compound  space group  theory  remark  result
InGa5  No. 119  r2SCAN  -  V/N 19.8 Å^3/atom
NaScTe2  No. 166  r2SCAN+rVV10  -  magnetic moment 0.00 μB/atom
CsVN2  Fd-3m  HSE06  -  calculated Eg 1.26 eV
Na3SrNiGe  No. 11  r2SCAN  the magnetic order is undecided  maximum on-site magnetic moment 0.19 μB; net magnetization 0.00 T; magnitude of the spin polarisation P at the Fermi energy 0.0 %; energy of the lowest non-ferromagnetic order relative to the ferromagnetic state -1 meV per magnetic atom
SrMgIn6  No. 225  r2SCAN  -  V/N 26.2 Å^3/atom
Cu2ZrCl6  C2/m  r2SCAN+rVV10  -  crystal density 3.42 g/cm3; formation energy with respect to competing phases 5 meV atom⁻¹; cohesive energy Ec 3.94 eV per atom
AgCdBr3  No. 161  PBEsol  -  formation enthalpy -0.59 eV per atom
MgCN2  No. 194  r2SCAN  -  calculated Eg 4.18 eV
MgIn2SnP4  No. 31  r2SCAN+rVV10 with independent particles and r2SCAN+rVV10's gap  -  independent-particle electronic dielectric constant 9.04; spread of the absorption onset energy E_onset between polarisations 0.10 eV
CsBrCl4  No. 194  r2SCAN  -  magnetic moment 0.00 μB/atom
ScAuSi  No. 187  r2SCAN+rVV10, from the optical spectrum  -  conduction-electron plasma energy 1.52 eV
NaPd2H2  No. 139  r2SCAN  -  formation enthalpy -0.17 eV per atom